stannite Ag₂CoSnS₄
functional: PBEsol
mean atomic volume: 21.5 Å^3/atom

U-Ti compound U₂Ti (P6/mmm, no. 191)
functional: PBEsol
electronic density of states near the Fermi level (within about 0.2 eV): 1.419 states/eV per atom
average vF: 2.243 10⁵ m/s